First-principles data

| crystal | space group | theory | E_form [eV/atom] |
|---|---|---|---|
| Mo₂HfY₂Ge₄ | P2₁/c | r2SCAN | -0.68 |